Calculated properties

formula; space group; method; volume [Å3/atom]
Ge7Sn; No. 156; GFN1-xTB (tight binding); 25.2